Computed values

Within r2SCAN, an O atom (bonded to 2 Ga; to 3 Ga without the defect; 2.60 Å from the defect) at an O vacancy holding two H (charge 0; as two H on metals; the missing O was bonded to 2 Ga and 1 Zn; nearest metals Ga at 1.8 Å, Ga at 2.4 Å, Zn at 2.6 Å, Ga at 3.0 Å and Ga at 3.6 Å) in amorphous mixed oxide of indium, gallium and zinc in the atomic proportions 1:4:1 (remark: not checked against measurements; a learned potential made the glass; includes a lasting rearrangement of the glass; with the core hole its sign may differ) is found to have an O 1s XPS binding energy shift (initial-state approximation) referenced to the mean of all O sites in the defect-free film of -0.27 eV and an O 1s BE shift (initial state only, same atom, defective minus pristine) of -0.40 eV.
Within r2SCAN, an O atom (bonded to 2 In and 1 Ga; 1.83 Å from the defect) at interstitial H (charge -1; as a hydroxyl; nearest metals In at 2.4 Å, Zn at 2.4 Å, In at 2.5 Å, Ga at 2.6 Å and In at 3.1 Å) in amorphous In-Ga-Zn oxide (In:Ga:Zn = 3:2:1) (remark: not checked against measurements; a learned potential made the glass; metals trap two of the electrons, and in HSE06 such forms are almost never as stable as charge +1; without the cell's charged background, about 0.2 eV higher per unit of positive charge; with the core hole its sign may differ) is found to have an O 1s XPS binding energy shift (initial-state approximation) referenced to the mean of all O sites in the defect-free film of 0.16 eV and an O 1s BE shift (initial state only, same atom, defective minus pristine) of 0.33 eV.
An O atom (bonded to 1 In and 2 Ga; 2.97 Å from the defect) at an O vacancy (charge +2; the missing O was bonded to 1 In and 2 Ga; nearest metals Ga at 2.1 Å, Ga at 2.4 Å, In at 2.5 Å, Ga at 3.6 Å and Ga at 3.6 Å) in amorphous In-Ga oxide (In:Ga = 1:5) was studied in r2SCAN (remark: not checked against measurements; a learned potential made the glass; includes a lasting rearrangement of the glass; without the cell's charged background, about 0.2 eV higher per unit of positive charge; with the core hole its sign may differ), where its O 1s XPS binding energy shift (initial-state approximation) referenced to the mean of all O sites in the defect-free film equals 0.21 eV and its O 1s BE shift (initial state only, same atom, defective minus pristine) equals 0.41 eV.
Within r2SCAN, an O atom (bonded to 2 Ga and 1 Zn; 2.95 Å from the defect) at an O vacancy (charge +2; the missing O was bonded to 3 Ga; nearest metals Ga at 1.9 Å, Ga at 2.8 Å, Ga at 2.9 Å, Ga at 3.1 Å and Ga at 3.6 Å) in non-crystalline Ga-Zn oxide of metal composition Ga:Zn = 5:1 (remark: not checked against measurements; a learned potential made the glass; includes a lasting rearrangement of the glass; without the cell's charged background, about 0.2 eV higher per unit of positive charge; with the core hole its sign may differ) is found to have an O 1s XPS binding energy shift (initial-state approximation) referenced to the mean of all O sites in the defect-free film of -0.27 eV and an O 1s BE shift (initial state only, same atom, defective minus pristine) of 0.23 eV.
Within r2SCAN, an O atom (bonded to 4 Zn; 3.14 Å from the defect) at an O vacancy (charge +2; the missing O was bonded to 2 In and 2 Zn; nearest metals In at 2.2 Å, Zn at 2.5 Å, Zn at 2.5 Å, Zn at 2.9 Å and Zn at 3.2 Å) in amorphous mixed oxide of indium, gallium and zinc in the atomic proportions 5:1:6 (remark: not checked against measurements; a learned potential made the glass; includes a lasting rearrangement of the glass; without the cell's charged background, about 0.2 eV higher per unit of positive charge; with the core hole its sign may differ) is found to have an O 1s XPS binding energy shift (initial-state approximation) referenced to the mean of all O sites in the defect-free film of -0.20 eV and an O 1s BE shift (initial state only, same atom, defective minus pristine) of 0.19 eV.
Within r2SCAN, an O atom (bonded to 3 Ga; 3.51 Å from the defect) at an O vacancy (charge +2; the missing O was bonded to 3 Ga; nearest metals Ga at 1.9 Å, Ga at 1.9 Å, Ga at 2.1 Å, Ga at 3.2 Å and Zn at 3.5 Å) in non-crystalline Ga-Zn oxide of metal composition Ga:Zn = 2:1 (remark: not checked against measurements; a learned potential made the glass; includes a lasting rearrangement of the glass; without the cell's charged background, about 0.2 eV higher per unit of positive charge; with the core hole its sign may differ) is found to have an O 1s XPS binding energy shift (initial-state approximation) referenced to the mean of all O sites in the defect-free film of -0.36 eV and an O 1s BE shift (initial state only, same atom, defective minus pristine) of -0.73 eV.
An O atom (bonded to 2 In and 1 Ga; 3.77 Å from the defect) at an O vacancy (charge 0; the missing O was bonded to 2 In and 1 Ga; nearest metals In at 1.8 Å, Ga at 1.8 Å, In at 2.5 Å, Ga at 3.6 Å and Ga at 3.6 Å) in non-crystalline In-Ga oxide of metal composition In:Ga = 1:2 was studied in r2SCAN (remark: not checked against measurements; a learned potential made the glass; with the core hole its sign may differ), where its O 1s XPS binding energy shift (initial-state approximation) referenced to the mean of all O sites in the defect-free film equals -0.04 eV and its O 1s BE shift (initial state only, same atom, defective minus pristine) equals 0.20 eV.
Within r2SCAN, an O atom (bonded to 4 In; 3.53 Å from the defect) at an O vacancy (charge +2; the missing O was bonded to 2 In and 2 Zn; nearest metals Zn at 2.0 Å, In at 2.2 Å, Zn at 2.3 Å, In at 2.4 Å and In at 3.6 Å) in non-crystalline In-Zn oxide of metal composition In:Zn = 2:1 (remark: not checked against measurements; a learned potential made the glass; includes a lasting rearrangement of the glass; without the cell's charged background, about 0.2 eV higher per unit of positive charge; with the core hole its sign may differ) is found to have an O 1s XPS binding energy shift (initial-state approximation) referenced to the mean of all O sites in the defect-free film of 0.30 eV and an O 1s BE shift (initial state only, same atom, defective minus pristine) of -0.06 eV.
Within r2SCAN, an O atom (bonded to 4 In; 2.71 Å from the defect) at interstitial H (charge -1; as H on metal; nearest metals In at 1.9 Å, In at 2.0 Å, In at 2.8 Å, In at 3.3 Å and In at 3.6 Å) in amorphous-phase In2O3 (remark: not checked against measurements; a learned potential made the glass; usually not the lowest form at this charge; without the cell's charged background, about 0.2 eV higher per unit of positive charge; with the core hole its sign may differ) is found to have an O 1s XPS binding energy shift (initial-state approximation) referenced to the mean of all O sites in the defect-free film of -0.22 eV and an O 1s BE shift (initial state only, same atom, defective minus pristine) of -0.28 eV.
An O atom (bonded to 4 Zn; 3.92 Å from the defect) at interstitial H (charge +1; as a hydroxyl; nearest metals Zn at 2.3 Å, Zn at 2.5 Å, Zn at 2.5 Å, In at 2.6 Å and Zn at 2.7 Å) in amorphous In-Zn oxide (In:Zn = 1:2) was studied in r2SCAN (remark: not checked against measurements; a learned potential made the glass; without the cell's charged background, about 0.2 eV higher per unit of positive charge; with the core hole its sign may differ), where its O 1s XPS binding energy shift (initial-state approximation) referenced to the mean of all O sites in the defect-free film equals 0.02 eV and its O 1s BE shift (initial state only, same atom, defective minus pristine) equals 0.40 eV.
An O atom (bonded to 3 In and 1 Zn; 3.51 Å from the defect) at an O vacancy holding two H (charge +2; as one H on metal and a hydroxyl; the missing O was bonded to 3 In and 1 Zn; nearest metals Zn at 1.9 Å, In at 2.1 Å, In at 2.2 Å, Ga at 3.7 Å and In at 3.8 Å) in amorphous mixed oxide of indium, gallium and zinc in the atomic proportions 2:1:2 was studied in r2SCAN (remark: not checked against measurements; a learned potential made the glass; without the cell's charged background, about 0.2 eV higher per unit of positive charge; with the core hole its sign may differ), where its O 1s XPS binding energy shift (initial-state approximation) referenced to the mean of all O sites in the defect-free film equals 0.18 eV and its O 1s BE shift (initial state only, same atom, defective minus pristine) equals 0.09 eV.
Within r2SCAN, an O atom (neighbours Ga at 1.83 Å (which has 4 O), Zn at 1.88 Å (3 O), Zn at 1.95 Å (4 O)) in amorphous Ga-Zn oxide (Ga:Zn = 1:1) (defect-free, quenched sample 3) (remark: not checked against measurements; a learned potential made the glass) is found to have an O 1s XPS binding energy shift (initial-state approximation) referenced to the mean of all O sites in the defect-free film of -0.09 eV.
Within r2SCAN, an O atom (bonded to 1 In and 2 Ga; 2.73 Å from the defect) at interstitial H (charge +1; as a hydroxyl; nearest metals Ga at 2.5 Å, In at 2.6 Å, Ga at 2.7 Å, In at 2.9 Å and Ga at 2.9 Å) in amorphous mixed oxide of indium, gallium and zinc in the atomic proportions 2:3:1 (remark: not checked against measurements; a learned potential made the glass; without the cell's charged background, about 0.2 eV higher per unit of positive charge; with the core hole its sign may differ) is found to have an O 1s XPS binding energy shift (initial-state approximation) referenced to the mean of all O sites in the defect-free film of 0.03 eV and an O 1s BE shift (initial state only, same atom, defective minus pristine) of -0.10 eV.
Within r2SCAN, an O atom (bonded to 4 Zn; 2.77 Å from the defect) at an O vacancy holding one H (charge -1; as H on metal; the missing O was bonded to 1 Ga and 3 Zn; nearest metals Ga at 1.7 Å, Zn at 1.9 Å, Zn at 2.1 Å, Zn at 2.3 Å and Ga at 3.5 Å) in non-crystalline Ga-Zn oxide of metal composition Ga:Zn = 1:2 (remark: not checked against measurements; a learned potential made the glass; metals trap two of the electrons, and in HSE06 such forms are almost never as stable as charge +1; without the cell's charged background, about 0.2 eV higher per unit of positive charge; with the core hole its sign may differ) is found to have an O 1s XPS binding energy shift (initial-state approximation) referenced to the mean of all O sites in the defect-free film of -0.28 eV and an O 1s BE shift (initial state only, same atom, defective minus pristine) of -0.05 eV.
Within r2SCAN, an O atom (bonded to 2 In and 1 Ga; 3.84 Å from the defect) at an O vacancy (charge +2; the missing O was bonded to 1 Ga and 2 Zn; nearest metals Zn at 2.1 Å, Ga at 2.1 Å, Zn at 2.9 Å, In at 2.9 Å and Ga at 3.1 Å) in a-InGaZnO4 obtained at a quenching rate of 3 K ps⁻¹ (remark: not checked against measurements; a learned potential made the glass; includes a lasting rearrangement of the glass; without the cell's charged background, about 0.2 eV higher per unit of positive charge; with the core hole its sign may differ) is found to have an O 1s XPS binding energy shift (initial-state approximation) referenced to the mean of all O sites in the defect-free film of -0.28 eV and an O 1s BE shift (initial state only, same atom, defective minus pristine) of 0.11 eV.
An O atom (bonded to 1 In and 3 Ga; to 3 Ga without the defect; 3.87 Å from the defect) at an O vacancy holding two H (charge 0; as two H on metals; the missing O was bonded to 2 In and 2 Ga; nearest metals In at 1.9 Å, Ga at 2.1 Å, In at 2.1 Å, Ga at 2.9 Å and Ga at 3.4 Å) in non-crystalline In-Ga oxide of metal composition In:Ga = 2:1 was studied in r2SCAN (remark: not checked against measurements; a learned potential made the glass; includes a lasting rearrangement of the glass; with the core hole its sign may differ), where its O 1s XPS binding energy shift (initial-state approximation) referenced to the mean of all O sites in the defect-free film equals 0.87 eV and its O 1s BE shift (initial state only, same atom, defective minus pristine) equals 0.20 eV.